Simulation summary

| formula | method | ΔE_v (BaI₂ relative to YCrO₃) [eV] | ΔE_c (BaI₂ relative to YCrO₃) [eV] |
|---|---|---|---|
| BaI₂(001) [Pnma]/YCrO₃(110) [Pnma] junction | r2SCAN+rVV10 with HSE06 band edges | -0.602 | -1.14 |